First-principles data

At the r2SCAN+SOC level, Ta4Ba3O12 (Im-3m, No. 229) shows a density of states within about 0.4 eV of the Fermi energy of 0.169 states/eV per atom. According to PBEsol, Va_Al⁰ (site 1 of 3) in Al8RhY2 (P4/mmm, No. 123) (periodic cell with 33 atoms) has a density of states within about 0.4 eV of the Fermi energy of 0.312 states/eV per atom. According to HSEsol, Cu2PtMn (I4/mmm, No. 139) has a density of states within about 0.4 eV of the Fermi energy of 0.261 states/eV per atom, a spin polarization near EF of -22.97 % and a maximum site-projected spin moment of 4.303 μ_B. At the PBEsol level, NiTaSrAs2 (F222, No. 22) shows a density of states within about 0.4 eV of the Fermi energy of 0.712 states/eV per atom, a Hill shear modulus of 27.76 GPa, an isotropic Young's modulus in the Voigt–Reuss–Hill (VRH) scheme of 74.60 GPa, a Poisson's ratio (Voigt–Reuss–Hill average) of 0.344, a longitudinal sound velocity vl (polycrystalline) of 3.838 km s⁻¹ and a transverse sound velocity vt of the polycrystalline aggregate of 1.873 km s⁻¹. According to LDA, Si_Pd in B2 InPd (substitution level 1/16) has a density of states within about 0.4 eV of the Fermi energy of 0.350 states/eV per atom. According to HSE06, Zr_Sb⁰ in ZrSc3Sb2 (P-4m2, No. 115) (periodic cell with 24 atoms) has a density of states within about 0.4 eV of the Fermi energy of 0.581 states/eV per atom. At the r²SCAN level, Va_Al⁰ (next to 8 Al and 2 Rh) in Al11RhCa (P-1, No. 2) (periodic cell with 26 atoms) shows a density of states within about 0.4 eV of the Fermi energy of 0.348 states/eV per atom. According to r2SCAN+rVV10, Bi substituting for Mo (site 1 of 2) in Mo2VSnS8 (P3m1) (1 in 6) has a density of states within about 0.4 eV of the Fermi energy of 0.209 states/eV per atom, a spin polarization near EF of 9.27 % and a maximum site-projected spin moment of 1.132 μ_B.